Relaxed structures from a DFT study of As on Ge's site at the perfect screw dislocation in Ge (Fd-3m)

They can include metastable forms and reference structures, such as a clean host or a free molecule. Learned potentials proposed many of the starting structures, and made any amorphous part.

The defect in the dipole's cell (AsGe575, charge -1), relaxed in r2SCAN:
576
Lattice="21.2816 -19.7002 2.0054 20.7081 19.7002 -2.014 0 0 16.0607" pbc="T T T"
Ge 30.174 10.247 -1.01
Ge 27.84 9.472 -0.779
Ge 13.866 6.907 -0.657
Ge 13.87 9.367 -0.722
Ge 25.523 6.194 -0.565
Ge 16.187 10.211 -0.582
Ge 23.177 10.286 -0.569
Ge 25.489 13.589 -0.611
Ge 18.555 6.138 -0.486
Ge 20.869 6.983 -0.478
Ge 20.858 9.443 -0.523
Ge 16.183 12.672 -0.547
Ge 23.168 12.747 -0.517
Ge 18.499 13.511 -0.472
Ge 18.588 3.681 -0.339
Ge 18.472 15.97 -0.335
Ge 20.778 16.824 -0.313
Ge 20.712 19.28 -0.056
Ge 27.94 -0.336 0.027
Ge 16.451 0.378 -0.029
Ge 40.801 0.404 0.005
Ge 14.193 -0.475 0.052
Ge 5.84 0.473 0.086
As 30.203 0.641 0.155
Ge 25.785 -3.63 0.421
Ge 14.117 -2.939 0.375
Ge 5.714 2.922 0.374
Ge 36.049 3.617 0.387
Ge 33.728 2.747 0.502
Ge 28.119 -2.784 0.579
Ge 8.047 3.673 0.629
Ge 11.827 -6.298 0.744
Ge 11.838 -3.878 0.667
Ge 8.046 6.153 0.734
Ge 30.456 -6.955 0.884
Ge 31.351 6.953 0.867
Ge 31.358 9.417 0.943
Ge 30.461 -9.425 0.957
Ge 10.359 9.426 1.013
Ge 9.473 -6.992 1.079
Ge 10.36 6.957 1.093
Ge 32.765 -6.133 1.229
Ge 29.016 3.794 1.249
Ge 29.008 6.227 1.193
Ge 12.694 10.205 1.234
Ge 32.744 -3.642 1.342
Ge 26.678 10.285 1.279
Ge 26.676 12.754 1.343
Ge 7.066 -2.776 1.436
Ge 12.754 2.798 1.407
Ge 15.052 6.106 1.398
Ge 17.362 9.403 1.441
Ge 24.35 9.47 1.42
Ge 15.008 13.492 1.447
Ge 22.042 6.168 1.537
Ge 17.371 6.944 1.493
Ge 24.359 7.01 1.455
Ge 19.679 10.245 1.483
Ge 19.668 12.703 1.528
Ge 21.982 13.547 1.515
Ge 4.751 -3.643 1.56
Ge 35.089 -2.928 1.589
Ge 26.719 2.914 1.585
Ge 15.073 3.644 1.551
Ge 10.757 -0.569 1.675
Ge 19.764 2.857 1.703
Ge 22.071 3.708 1.676
Ge 21.95 16.004 1.66
Ge 34.925 -0.482 1.881
Ge 17.545 -0.454 2.04
Ge 24.437 -0.386 2.001
Ge 2.288 0.44 1.986
Ge 12.973 0.369 1.966
Ge 19.846 0.403 1.988
Ge 37.262 0.372 1.985
Ge 26.718 0.46 1.987
Ge 6.977 -0.341 2.115
Ge 20.034 -16.84 2.272
Ge 22.341 -15.984 2.295
Ge 22.251 -3.692 2.309
Ge 17.598 -2.911 2.281
Ge 37.237 2.822 2.346
Ge 22.319 -13.525 2.432
Ge 19.959 -6.999 2.44
Ge 15.29 -3.757 2.384
Ge 24.559 -2.836 2.36
Ge 4.542 3.742 2.387
Ge 17.649 -12.769 2.472
Ge 24.634 -12.682 2.51
Ge 17.646 -10.306 2.525
Ge 24.635 -10.22 2.546
Ge 19.965 -9.46 2.484
Ge 15.301 -6.215 2.522
Ge 22.274 -6.152 2.454
Ge 15.327 -13.613 2.559
Ge 26.96 -6.911 2.63
Ge 10.626 -2.896 2.613
Ge 32.511 3.592 2.65
Ge 12.983 -9.505 2.73
Ge 26.952 -9.371 2.689
Ge 12.988 -7.053 2.738
Ge 29.323 -3.618 2.732
Ge 29.294 -6.098 2.83
Ge 9.201 3.007 2.763
Ge 32.532 6.07 2.794
Ge 30.065 0.396 3.004
Ge 9.105 0.597 3.048
Ge 30.176 10.254 3.009
Ge 33.973 -7.037 3.232
Ge 8.3 -6.134 3.159
Ge 30.175 2.851 3.172
Ge 11.549 6.116 3.171
Ge 8.316 -3.658 3.28
Ge 11.553 3.644 3.316
Ge 27.852 6.995 3.264
Ge 13.865 9.398 3.293
Ge 27.848 9.46 3.258
Ge 31.627 -2.839 3.405
Ge 13.873 6.933 3.361
Ge 16.189 10.217 3.432
Ge 23.172 10.278 3.443
Ge 25.484 13.576 3.39
Ge 18.546 6.13 3.525
Ge 25.524 6.194 3.459
Ge 20.863 6.976 3.532
Ge 20.854 9.436 3.488
Ge 16.18 12.676 3.464
Ge 23.164 12.738 3.494
Ge 18.495 13.518 3.542
Ge 36.27 -3.749 3.592
Ge 3.546 -2.838 3.628
Ge 16.265 2.818 3.619
Ge 25.546 3.737 3.589
Ge 38.581 -2.909 3.694
Ge 23.239 2.891 3.707
Ge 18.577 3.67 3.67
Ge 18.47 15.978 3.68
Ge 20.776 16.828 3.703
Ge 38.518 -0.45 3.931
Ge 3.381 -0.393 3.981
Ge 21.017 -0.421 4.022
Ge 27.966 -0.329 4.032
Ge 33.914 0.347 4.046
Ge 16.311 0.371 3.992
Ge 23.304 0.436 3.99
Ge 40.824 0.402 3.986
Ge 20.696 19.282 3.98
Ge 13.992 -0.491 4.101
Ge 5.639 0.459 4.064
Ge 23.519 -16.807 4.274
Ge 18.847 -16.032 4.312
Ge 18.768 -3.732 4.305
Ge 21.075 -2.877 4.283
Ge 21.143 -12.724 4.449
Ge 18.789 -6.192 4.441
Ge 25.744 -3.652 4.439
Ge 14.114 -2.94 4.388
Ge 5.712 2.922 4.389
Ge 36.053 3.637 4.423
Ge 18.826 -13.572 4.457
Ge 25.806 -13.501 4.521
Ge 21.137 -10.264 4.494
Ge 16.473 -9.496 4.549
Ge 23.455 -9.421 4.538
Ge 16.474 -7.035 4.517
Ge 23.449 -6.961 4.49
Ge 31.701 -0.554 4.486
Ge 14.151 -12.806 4.618
Ge 25.765 -6.115 4.591
Ge 11.781 -3.692 4.643
Ge 28.044 -2.775 4.581
Ge 33.737 2.784 4.563
Ge 28.128 -12.684 4.696
Ge 14.158 -10.347 4.686
Ge 28.13 -10.226 4.712
Ge 11.781 -6.173 4.745
Ge 7.991 3.859 4.684
Ge 8.001 6.279 4.764
Ge 30.468 -6.98 4.899
Ge 31.348 6.929 4.868
Ge 30.458 -9.442 4.969
Ge 10.365 9.429 5.03
Ge 31.354 9.4 4.953
Ge 9.467 -6.977 5.104
Ge 10.356 6.968 5.101
Ge 32.825 -6.298 5.239
Ge 29.035 6.115 5.224
Ge 32.836 -3.88 5.316
Ge 29.044 3.628 5.286
Ge 12.699 10.198 5.282
Ge 26.661 10.306 5.285
Ge 7.075 -2.817 5.417
Ge 15.049 6.092 5.411
Ge 24.343 9.47 5.435
Ge 26.659 12.764 5.358
Ge 12.764 2.76 5.453
Ge 17.369 6.937 5.508
Ge 24.348 7.011 5.469
Ge 17.361 9.4 5.454
Ge 19.68 10.244 5.495
Ge 19.672 12.705 5.538
Ge 15.019 13.482 5.473
Ge 21.989 13.552 5.527
Ge 4.756 -3.662 5.56
Ge 35.11 -2.939 5.614
Ge 26.705 2.904 5.608
Ge 15.08 3.624 5.57
Ge 22.033 6.17 5.55
Ge 9.073 0.55 5.689
Ge 19.753 2.858 5.714
Ge 22.059 3.711 5.688
Ge 21.96 16.012 5.671
Ge 35.179 -0.475 5.939
Ge 17.541 -0.457 6.003
Ge 6.857 -0.388 5.978
Ge 24.455 -0.395 6.047
Ge 2.288 0.438 6.05
Ge 19.825 0.402 5.973
Ge 37.439 0.373 6.011
Ge 26.747 0.457 5.976
Ge 12.856 0.325 6.13
Ge 20.038 -16.844 6.279
Ge 22.345 -15.995 6.304
Ge 22.241 -3.694 6.332
Ge 17.589 -2.912 6.286
Ge 22.323 -13.535 6.444
Ge 15.284 -3.763 6.402
Ge 24.549 -2.843 6.384
Ge 37.272 2.818 6.354
Ge 4.539 3.74 6.398
Ge 17.651 -12.76 6.491
Ge 24.639 -12.692 6.526
Ge 17.647 -10.3 6.543
Ge 19.964 -9.457 6.502
Ge 19.956 -6.998 6.461
Ge 15.3 -6.222 6.528
Ge 22.27 -6.153 6.472
Ge 15.333 -13.603 6.589
Ge 24.631 -10.234 6.561
Ge 26.95 -6.954 6.635
Ge 9.201 2.874 6.63
Ge 12.975 -9.506 6.713
Ge 26.957 -9.419 6.697
Ge 12.978 -7.044 6.701
Ge 29.272 -3.669 6.696
Ge 32.503 3.619 6.693
Ge 29.276 -6.137 6.835
Ge 10.628 -3.023 6.776
Ge 32.52 6.096 6.817
Ge 30.171 10.246 7.016
Ge 10.727 -0.613 7.062
Ge 31.777 -0.641 7.063
Ge 8.279 -6.131 7.182
Ge 11.529 6.109 7.18
Ge 27.832 7.021 7.227
Ge 27.837 9.473 7.244
Ge 33.986 -7.051 7.299
Ge 8.277 -3.661 7.327
Ge 31.633 -3.055 7.256
Ge 30.185 2.849 7.332
Ge 11.512 3.635 7.3
Ge 13.873 9.358 7.311
Ge 13.868 6.901 7.375
Ge 16.191 10.204 7.449
Ge 25.486 13.594 7.413
Ge 18.552 6.139 7.543
Ge 25.517 6.196 7.467
Ge 20.866 6.985 7.55
Ge 20.855 9.445 7.505
Ge 23.173 10.288 7.458
Ge 16.19 12.664 7.483
Ge 23.165 12.75 7.512
Ge 36.289 -3.76 7.607
Ge 3.566 -2.838 7.632
Ge 16.28 2.826 7.646
Ge 25.531 3.739 7.603
Ge 18.503 13.508 7.559
Ge 38.591 -2.912 7.721
Ge 23.224 2.892 7.716
Ge 18.585 3.681 7.689
Ge 18.482 15.967 7.697
Ge 20.786 16.824 7.718
Ge 33.89 0.312 7.933
Ge 38.549 -0.457 7.997
Ge 3.519 -0.39 8.002
Ge 20.956 -0.423 8.032
Ge 16.452 0.38 8.001
Ge 23.244 0.436 7.988
Ge 40.824 0.406 8.027
Ge 20.722 19.28 7.974
Ge 14.193 -0.475 8.081
Ge 27.843 -0.394 8.061
Ge 5.838 0.473 8.114
Ge 23.513 -16.804 8.298
Ge 18.867 -16.022 8.325
Ge 18.753 -3.729 8.32
Ge 21.057 -2.877 8.298
Ge 30.067 0.538 8.325
Ge 25.746 -3.666 8.45
Ge 14.117 -2.939 8.404
Ge 5.713 2.921 8.403
Ge 36.072 3.623 8.424
Ge 18.837 -13.565 8.469
Ge 25.809 -13.502 8.545
Ge 21.151 -12.721 8.46
Ge 21.142 -10.263 8.507
Ge 16.463 -7.034 8.535
Ge 23.45 -6.962 8.503
Ge 18.778 -6.189 8.457
Ge 33.759 2.754 8.545
Ge 14.143 -12.783 8.637
Ge 16.469 -9.494 8.566
Ge 23.458 -9.421 8.552
Ge 25.77 -6.127 8.599
Ge 28.065 -2.823 8.6
Ge 14.143 -10.314 8.701
Ge 11.838 -3.878 8.696
Ge 8.046 3.671 8.66
Ge 28.122 -12.666 8.764
Ge 28.126 -10.213 8.759
Ge 11.827 -6.299 8.773
Ge 8.046 6.15 8.765
Ge 30.467 -6.977 8.91
Ge 31.348 6.966 8.892
Ge 30.464 -9.442 8.988
Ge 10.361 9.418 9.047
Ge 31.357 9.427 8.972
Ge 9.473 -6.992 9.108
Ge 10.361 6.952 9.125
Ge 28.992 6.274 9.221
Ge 32.795 -6.207 9.261
Ge 28.984 3.851 9.274
Ge 12.7 10.186 9.276
Ge 26.671 10.302 9.296
Ge 32.798 -3.744 9.352
Ge 12.754 2.799 9.438
Ge 15.051 6.106 9.433
Ge 24.347 9.477 9.449
Ge 26.672 12.766 9.366
Ge 7.065 -2.776 9.466
Ge 17.371 6.943 9.525
Ge 24.35 7.018 9.482
Ge 17.362 9.402 9.475
Ge 19.68 10.245 9.515
Ge 15.018 13.477 9.481
Ge 21.983 13.548 9.548
Ge 4.749 -3.639 9.587
Ge 35.118 -2.945 9.619
Ge 26.705 2.921 9.612
Ge 15.072 3.645 9.584
Ge 22.036 6.172 9.567
Ge 19.669 12.703 9.561
Ge 10.757 -0.568 9.703
Ge 19.757 2.859 9.734
Ge 22.061 3.712 9.706
Ge 21.95 16.005 9.695
Ge 35.055 -0.491 9.919
Ge 24.378 -0.394 10.039
Ge 2.295 0.44 10.017
Ge 12.973 0.37 9.996
Ge 19.829 0.405 10.031
Ge 37.352 0.372 10.02
Ge 26.638 0.46 9.972
Ge 17.533 -0.453 10.079
Ge 6.974 -0.341 10.144
Ge 20.042 -16.839 10.299
Ge 22.346 -15.983 10.324
Ge 22.236 -3.697 10.341
Ge 17.594 -2.911 10.314
Ge 15.288 -3.756 10.415
Ge 24.542 -2.842 10.388
Ge 37.265 2.822 10.376
Ge 4.544 3.743 10.418
Ge 22.321 -13.524 10.462
Ge 17.656 -12.765 10.503
Ge 24.635 -12.684 10.541
Ge 19.965 -9.46 10.514
Ge 19.955 -7 10.471
Ge 22.269 -6.155 10.484
Ge 15.336 -13.609 10.592
Ge 17.647 -10.304 10.556
Ge 24.634 -10.223 10.576
Ge 15.3 -6.214 10.553
Ge 10.627 -2.894 10.642
Ge 26.951 -9.379 10.719
Ge 26.957 -6.922 10.655
Ge 29.311 -3.654 10.727
Ge 32.552 3.646 10.67
Ge 12.984 -9.5 10.759
Ge 12.988 -7.049 10.768
Ge 29.295 -6.126 10.849
Ge 9.2 3.007 10.794
Ge 32.544 6.115 10.822
Ge 30.095 0.603 10.931
Ge 30.174 10.267 11.036
Ge 9.104 0.596 11.077
Ge 8.299 -6.13 11.186
Ge 30.196 3.015 11.193
Ge 11.549 6.115 11.206
Ge 33.988 -7.064 11.278
Ge 8.317 -3.655 11.311
Ge 31.641 -2.926 11.345
Ge 11.552 3.643 11.349
Ge 27.831 7.049 11.278
Ge 13.865 9.397 11.338
Ge 27.836 9.499 11.278
Ge 13.873 6.931 11.4
Ge 25.485 13.577 11.421
Ge 25.519 6.206 11.483
Ge 20.854 9.437 11.521
Ge 16.19 10.214 11.468
Ge 23.171 10.28 11.474
Ge 16.181 12.673 11.503
Ge 23.165 12.74 11.526
Ge 36.286 -3.765 11.622
Ge 25.534 3.748 11.61
Ge 18.545 6.132 11.558
Ge 20.861 6.978 11.565
Ge 18.496 13.517 11.579
Ge 38.592 -2.913 11.727
Ge 3.546 -2.838 11.661
Ge 16.264 2.818 11.653
Ge 23.232 2.897 11.734
Ge 18.575 3.672 11.703
Ge 18.468 15.977 11.719
Ge 20.775 16.827 11.74
Ge 27.983 -0.33 11.921
Ge 38.557 -0.455 11.977
Ge 3.38 -0.393 12.016
Ge 16.305 0.372 12.03
Ge 23.3 0.444 12.037
Ge 34.004 0.373 12.012
Ge 40.851 0.402 12.026
Ge 20.698 19.281 12.026
Ge 13.988 -0.489 12.135
Ge 21.014 -0.417 12.063
Ge 5.638 0.459 12.097
Ge 31.792 -0.595 12.192
Ge 23.521 -16.806 12.305
Ge 18.867 -16.026 12.343
Ge 18.768 -3.729 12.338
Ge 21.075 -2.873 12.318
Ge 14.114 -2.938 12.42
Ge 5.712 2.923 12.421
Ge 36.075 3.645 12.446
Ge 18.836 -13.565 12.488
Ge 21.151 -12.718 12.481
Ge 21.143 -10.256 12.524
Ge 16.477 -7.028 12.548
Ge 23.457 -6.95 12.518
Ge 18.792 -6.187 12.473
Ge 25.751 -3.634 12.459
Ge 25.808 -13.5 12.552
Ge 14.166 -12.786 12.647
Ge 16.48 -9.488 12.58
Ge 23.462 -9.413 12.568
Ge 25.777 -6.103 12.616
Ge 28.07 -2.77 12.578
Ge 33.758 2.799 12.575
Ge 28.129 -12.684 12.728
Ge 14.165 -10.331 12.717
Ge 28.13 -10.226 12.743
Ge 11.781 -3.688 12.673
Ge 7.991 3.861 12.716
Ge 11.781 -6.167 12.775
Ge 8.001 6.282 12.796
Ge 30.467 -6.98 12.929
Ge 31.358 6.959 12.899
Ge 30.459 -9.442 13
Ge 31.357 9.422 12.981
Ge 9.467 -6.968 13.133
Ge 10.355 6.973 13.133
Ge 10.362 9.436 13.063
Ge 29.025 6.204 13.229
Ge 32.82 -6.287 13.261
Ge 32.824 -3.863 13.335
Ge 29.016 3.75 13.268
Ge 12.691 10.221 13.317
Ge 26.661 10.311 13.322
Ge 7.075 -2.816 13.449
Ge 15.05 6.09 13.446
Ge 26.659 12.767 13.393
Ge 12.764 2.76 13.485
Ge 17.369 6.937 13.542
Ge 24.349 7.013 13.5
Ge 17.363 9.4 13.489
Ge 24.344 9.472 13.466
Ge 19.682 10.244 13.529
Ge 15.011 13.491 13.504
Ge 4.757 -3.662 13.593
Ge 35.11 -2.942 13.625
Ge 26.713 2.938 13.618
Ge 15.08 3.623 13.604
Ge 22.034 6.172 13.581
Ge 19.673 12.704 13.573
Ge 21.99 13.551 13.56
Ge 9.073 0.551 13.72
Ge 19.755 2.859 13.746
Ge 22.061 3.714 13.72
Ge 21.96 16.012 13.705
Ge 17.543 -0.456 14.038
Ge 35.182 -0.481 13.951
Ge 6.857 -0.388 14.011
Ge 19.828 0.404 14.012
Ge 37.44 0.374 14.035
Ge 26.87 0.492 13.956
Ge 24.541 -0.372 14.052
Ge 2.29 0.437 14.09
Ge 12.853 0.325 14.163
Ge 20.047 -16.843 14.313
Ge 22.352 -15.992 14.337
Ge 17.591 -2.91 14.319
Ge 15.286 -3.759 14.433
Ge 22.262 -3.679 14.36
Ge 24.577 -2.821 14.415
Ge 37.272 2.819 14.386
Ge 4.54 3.742 14.431
Ge 22.328 -13.531 14.476
Ge 17.66 -12.753 14.521
Ge 19.972 -9.449 14.533
Ge 19.967 -6.989 14.491
Ge 22.284 -6.14 14.502
Ge 15.342 -13.593 14.618
Ge 24.642 -12.687 14.557
Ge 17.654 -10.292 14.573
Ge 24.635 -10.228 14.591
Ge 15.302 -6.216 14.559
Ge 12.98 -9.493 14.742
Ge 26.96 -9.41 14.728
Ge 12.981 -7.034 14.731
Ge 26.954 -6.943 14.664
Ge 29.271 -3.651 14.71
Ge 9.202 2.875 14.661
Ge 32.51 3.639 14.697
Ge 10.628 -3.022 14.807
Ge 31.708 -0.577 14.767
Ge 32.526 6.111 14.843
Ge 29.276 -6.123 14.859
Ge 10.725 -0.613 15.095
Ge 8.279 -6.129 15.213
Ge 31.609 -2.973 15.24
Ge 30.168 2.919 15.241
Ge 11.528 6.111 15.21
Ge 33.968 -7.018 15.339
Ge 11.512 3.637 15.33
Ge 27.839 7.02 15.274
Ge 8.278 -3.66 15.359
Ge 36.267 -3.752 15.639
Ge 25.543 3.737 15.636
Ge 3.566 -2.84 15.666
Ge 16.283 2.824 15.677
Ge 23.235 2.894 15.743
Ge 38.574 -2.908 15.753
Ge 33.807 0.316 15.873
Ge 38.514 -0.454 16.041
Ge 3.522 -0.392 16.039
Ge 23.304 0.439 16.006
Ge 20.998 -0.417 16.051
Ge 23.514 -16.805 16.332
Ge 18.764 -3.723 16.348
Ge 21.072 -2.872 16.327
Ge 18.869 -16.021 16.355
Ge 18.84 -13.562 16.501
Ge 21.154 -12.716 16.491
Ge 21.148 -10.256 16.538
Ge 23.465 -6.945 16.535
Ge 18.785 -6.183 16.486
Ge 25.81 -13.499 16.577
Ge 16.474 -9.488 16.596
Ge 23.466 -9.409 16.582
Ge 16.469 -7.028 16.564
Ge 25.788 -6.101 16.631
Ge 14.148 -12.773 16.663
Ge 14.148 -10.305 16.729
Ge 28.123 -12.661 16.795
Ge 28.127 -10.206 16.79
